Simulation summary

According to r²SCAN, PdAuCuZn in Pmmm has a volume of 14.2 Å^3/atom.